First-principles data

With RPBE-D3//r²SCAN+rVV10, we obtain for PhSH adsorbed on α-cristobalite SiO2(101) with 2.4 OSiMe3 and 2.4 OH per nm² (intact molecule, surface coverage 0.61 nm^-2) (remark: not checked against measurements; distant slab atoms move, so it may depend on the cell's size; one of several forms of this termination) an adsorption energy, negative when adsorption is favourable of -0.59 eV.
With HSE06-D3//r²SCAN+rVV10, we obtain for Si2Cl6 adsorbed on Si(100)-(2×1) with one OH and one H per dimer, all OH on the same side of the row (intact molecule, surface coverage 0.85 nm^-2) (remark: not checked against measurements) an adsorption energy, negative when adsorption is favourable of -0.73 eV.
Calculations on H2/fluorinated α-Al2O3(0001) (15.3 bridging F nm⁻²) (intact molecule, surface coverage 0.73 nm^-2) with RPBE-D3//r²SCAN+rVV10 (remark: not checked against measurements) yield an adsorption energy, negative when adsorption is favourable of -0.06 eV.
With rev-vdW-DF2, we obtain for CH3CH2OH on Ru(0001) in the presence of preadsorbed Cp (1.9 × 10¹⁴ cm⁻²) (A = 1.59 nm²) (remark: this method missed its lab check on clean surfaces) a surface binding energy of the adsorbate, E_b (negative if bound) of -0.68 eV.
With HSE06-D3//r²SCAN+rVV10, we obtain for MoF6 adsorbed on hydroxylated monoclinic HfO2(-111), with 2.3 terminal OH, 2.3 bridging OH and 2.3 H2O per nm² (coverage 0.76 per nm², intact) (remark: not checked against measurements; a bond of the surface opens) an adsorption energy, negative when adsorption is favourable of -2.37 eV.